- aqueous-phase C6H8O7, singlet, protonated at alcohol O and carboxyl O ×3; ligand, in any protonation state: citrate: B3LYP-D4/C-PCM with 12 explicit outer waters mean number of hydrogen bonds accepted from the solute by outer-shell water molecules 3, mean number of hydrogen bonds donated to the solute by outer-shell water molecules 5.7
- SO3²⁻ in aqueous solution, singlet; ligand, in any protonation state: sulfite: B3LYP-D4/C-PCM with 12 explicit outer waters mean number of hydrogen bonds accepted from the solute by outer-shell water molecules 0.0, mean number of hydrogen bonds donated to the solute by outer-shell water molecules 8.7